optB88-vdW run on ZrTi₂SnS₈ (P3m1, No. 156) finished: theoretical widest band gap in the vicinity of the Fermi level = 0.399 eV, theoretical HOMO-LUMO gap = 0.399 eV
HSE06+D3 run on strontium dithionate (SrS₂O₆) (R3, No. 146), 2D form, 1L finished: theoretical energy gap = 7.33 eV
PET-MAD-S 1.6 (machine-learned potential) run on AuAg₅Zn₆ (C2/m, No. 12) (remark: doubtful) finished: arithmetic mean of the Voigt and Reuss shear moduli = 21.43 GPa, polycrystalline Young's modulus (Hill) = 59.68 GPa, Poisson's ratio (Voigt–Reuss–Hill average) = 0.393, polycrystalline longitudinal elastic wave velocity vl = 3.479 km s⁻¹, vt (polycrystal) = 1.462 km s⁻¹, Debye characteristic temperature from elastic data = 197.1 K
HSE run on HfCu₂Si₂(100) surface (I4/mmm, No. 139), 5.5 Å slab finished: WF = 4.56 eV
GGA-PBEsol run on Sr2Ca2In2N (I41/amd), (110) surface, 7.3 Å film finished: WF = 2.57 eV
GGA-PBEsol run on TaNb2WC4 (R3m), (11-20) surface, 7.8 Å film finished: density of states N(E) averaged over approximately EF ± 0.2 eV = 0.503 states/eV per atom
DFT-LDA run on Ca₅Zn₄Ga(101) surface (P4/mmm, No. 123), 10.6 Å slab finished: WF = 3.05 eV
DFT-LDA run on α-cristobalite GeO2 (P41212), (101) surface, 12.3 Å film finished: electron affinity = 5.26 eV
r2SCAN+D3(BJ)-ATM run on CsTlCu₂Cl₄(100) surface (I222, No. 23), 11.1 Å slab finished: ionization potential (IP) = 5.31 eV
vdW-DF-C09 run on Sr₂ZrMnO₆ (Fm-3m, No. 225), potassium atom occupying a strontium lattice site (K_Sr), 1/8 substitution (remark: not the ground state) finished: net spin magnetisation per cell = 11 μ_B, maximum local spin moment = 2.373 μ_B
GGA-PBEsol run on HfCuSi2, (100) film, about 7 Å thick finished: theoretical energy gap = 0.00 eV
HSE run on Ca₃In₁₂Sn (P4/mmm, No. 123), cadmium atom occupying an indium lattice site (Cd_In) (site 1 of 5), 1/24 substitution finished: density of states N(E) averaged over approximately EF ± 0.4 eV = 0.417 states/eV per atom